{"formula": "a-InGaZnO4 (low density, 5.53 g/cc)", "case": "Ga atom (bonded to 4 O at 1.83 to 1.87 Å), defect-free, quenched sample 1", "xc": "LAK on r2SCAN geometries", "remark": "such values missed their lab check; a learned potential made the glass", "⁷¹Ga quadrupole coupling C_Q (eQV_zz/h) [MHz]": -12.5}